DFT results

monoclinic Co₄TiZr₃Ge₄ in Pm; DFT (PBEsol); computed E_gap: 0.00 eV
Mg4ZnCdO6 in C2; HSE06 hybrid DFT; computed E_gap: 3.66 eV
tetragonal Lu₂Sr₂BaO₆ in I4/mmm, using the BaSr₂Sc₂O₆ cell parameters; r2SCAN+D3(BJ)-ATM; computed E_gap: 2.53 eV
Sn4HfS4Se6 in P3m1; DFT-LDA; computed E_gap: 0.57 eV
RbCl2 in I4/mmm; HSE06 hybrid DFT; computed E_gap: 4.24 eV
trigonal V₂FeBaAgNaO₈ in P3m1; HSE06 hybrid DFT; computed E_gap: 2.77 eV
TiFeO3 in R3c; optB88-vdW; computed E_gap: 0.00 eV
rhombohedral Mg₄HgSSe₄ in R3m; HSE06 hybrid DFT; computed E_gap: 1.75 eV
rhombohedral Al₃Se₄ in R-3m; r2SCAN+D3(BJ); computed E_gap: 0.00 eV
tetragonal NiCuMn₂Se₄ in P-42m; LDA+SOC; computed E_gap: 0.00 eV
orthorhombic Ga₂Ca₂O₅ in Ima2; evGW0@r2SCAN; computed E_gap: 4.51 eV
Pb2SiGe2 in Cm, +2% uniaxial strain along [100]; DFT (PBEsol); computed E_gap: 0.00 eV